bare β-Si3N4(0001), surface N atom (bonded to H and 2 Si; 0.3 Å below the adsorbate-free surface's top heavy atom) beside reacted HBr (split into Br (on Si) and H (on N)), coverage 0.67 per nm² / r²SCAN+rVV10 (remark: the surface is metastable, as it has a lower form; other products may be lower) / N–H bond length: 1.01 Å / minimum N–Si bond length: 1.71 Å / longest N–Si bond length: 1.72 Å
hydroxylated α-quartz SiO₂(0001) (9.7 geminal OH/nm²), N atom (in C8H25N4Zr; bonded to H, 2 C and Zr; donating an H bond to O) of reacted Zr(NMe2)4 (turned into C8H25N4Zr (with H from the slab, on O)), coverage 0.70 × 10¹⁴ cm⁻² / r²SCAN+rVV10 (remark: other products may be lower) / N–H bond length: 1.02 Å / N–C bond length: 1.47 Å / N–Zr bond length: 2.41 Å / H···O hydrogen-bond length (as donor): 2.09 Å / vertical distance above the highest heavy atom of the adsorbate-free surface: 1.9 Å